When HCOOH* → HCOO* + H* on acac-precovered Rh(111) (1.9 acac/nm²) (1.57 nm² cell, acac: acetylacetonate) is calculated with harmonic transition-state theory on rev-vdW-DF2 (remark: this method missed its lab check on clean surfaces' barriers), the log10 k_fwd (s⁻¹) at 200 °C is 11.9, the log10 k_fwd (s⁻¹) at 300 °C is 12.1, the log10 k_fwd (s⁻¹) at 400 °C is 12.3 and the base-10 logarithm of the per-site reverse rate constant in s⁻¹ at 300 °C and unit coverages is 7.2.